First-principles data

Task: estimate the HSE06 result for CaOF [C2/m, no. 12] (remark: doubtful).
Answer: hole mass (harmonic mean over directions) 6.807 m_e

Task: estimate the PET-OMat-S (machine-learned potential) result for FeTlAl [I4mm, no. 107].
Answer: elastic constant C44 17.71 GPa, Poisson's ratio (Hill average) 0.347, longitudinal speed of sound in a polycrystal 3.182 km/s, transverse speed of sound in a polycrystal 1.538 km/s and elastic Debye temperature 200.2 K

Task: estimate the PBEsol result for MgCd₃Nb₄Bi₄ [Amm2, no. 38] (in the unit cell of MgCd₃Hf₄Bi₄) (remark: doubtful).
Answer: density of states within about 0.4 eV of the Fermi level 0.523 states/eV per atom

Task: estimate the HSE06 result for Mg2PdAl [P4/mmm] (-1.2% uniaxial strain along [100]).
Answer: calculated band gap 0.00 eV